We ran r²SCAN on a sheet of As2S3 and found that its E_vac − E_CBM is 3.35 eV.
When the (0001) surface of α-quartz SiO2 (space group P3221) (7.3 Å film) is calculated with HSE06@PBE, the E_vac − E_CBM is 4.34 eV. As measured, SiO2 (amorphous) has an electron affinity of 0.9 eV (300 K, approximate).
When an atomically thin sheet of rhombohedral SSeW (space group R3m, No. 160) (1 layer) is calculated with PBE+D3(BJ) (remark: doubtful), the E_vac − E_CBM is 3.95 eV.
We ran PW91 on a (110)-oriented film of InP (about 8 Å thick, with N for the outermost P) and found that its E_vac − E_CBM is 4.65 eV.
We ran LAK on monoclinic Al4GeO8(001) surface (space group C2/m, No. 12) (7.6 Å film) and found that its E_vac − E_CBM is 4.19 eV.
We ran GGA-PBEsol on monoclinic AlCu3In2O6(100) surface (space group C2/m, No. 12) (5.1 Å film) and found that its E_vac − E_CBM is 4.48 eV.
When trigonal AlCu2GaO4(11-20) surface (space group P-3m1, No. 164) (4.4 Å film) is calculated with GGA-PBE, the E_vac − E_CBM is 3.77 eV.
We ran GGA-PBEsol on Co incorporated on the Cr sublattice in a sheet of Cl3Cr2F3 (12.5% Co) (remark: doubtful: the result may owe much to the strain of another method's geometry) and found that its E_vac − E_CBM is 5.88 eV.
When tetragonal Br2Cs2I4Sn(101) surface (space group I4/mmm, No. 139) (13.6 Å film) is calculated with HSE06@PBE, the E_vac − E_CBM is 4.93 eV.
We ran HSE on a sheet of CrBr3 (space group R-3) (2 layers) and found that its E_vac − E_CBM is 4.51 eV.
When an atomically thin sheet of CdCl2-type Cl2Co (4 layers) is calculated with r²SCAN+rVV10, the E_vac − E_CBM is 5.36 eV.
When the neutral Mn vacancy in a sheet of H2MnO2 (35-atom cell) is calculated with HSE (remark: not the ground state), the E_vac − E_CBM is 2.11 eV.
When rhombohedral AlInN2(11-20) surface (space group R3m, No. 160) (5.0 Å film) is calculated with LAK, the E_vac − E_CBM is 4.24 eV.
We ran HSE on the (11-20) surface of CuInTe2 (space group P3m1) (4.4 Å film) and found that its E_vac − E_CBM is 3.59 eV.
We ran PBE+D3(BJ) on the neutral Te vacancy in a sheet of Sb2SeTe2 (35-atom cell) (remark: doubtful) and found that its E_vac − E_CBM is 4.07 eV.
We ran PBE+D3 on the (110) surface of Cs2AgGaF6 (space group Fm-3m) (12.7 Å film) and found that its E_vac − E_CBM is 3.70 eV.
We ran HSE06@PBE on diaspore-type GaHO2(010) surface (6.0 Å film) and found that its E_vac − E_CBM is 4.04 eV.
We ran HSEsol on InSb(110) surface (7.0 Å film) and found that its E_vac − E_CBM is 4.22 eV. Measurements on the (110) surface of InSb (F-43m) find an electron affinity of 4.59 eV (single crystal, (110) face, photoelectric threshold minus gap).
We ran HSE on rhombohedral AlN2Sc(10-10) surface (space group R-3m, No. 166) (3.5 Å film) and found that its E_vac − E_CBM is 2.32 eV.
We ran GGA-PBEsol on orthorhombic perovskite LaO3Sc(100) surface (11.5 Å film) and found that its E_vac − E_CBM is 2.03 eV.
When an atomically thin sheet of rhombohedral GeSb2Te4 (space group R3m, No. 160) (1 layer) is calculated with HSE (remark: doubtful), the E_vac − E_CBM is 4.12 eV.
We ran r²SCAN on the (100) surface of Al2NP (space group P-4m2) (12.4 Å film) and found that its E_vac − E_CBM is 4.02 eV.
When the (11-20) surface of CuPt-ordered InAlP2 (space group R3m) (4.0 Å film) is calculated with r²SCAN+SOC, the E_vac − E_CBM is 3.62 eV.
When the (11-20) surface of ferroelectric LiNbO3 (space group R3c) (7.7 Å film) is calculated with GGA-PBEsol, the E_vac − E_CBM is 4.31 eV. Experimentally, LiNbO3 (R3c) has an electron affinity of 1.5 eV.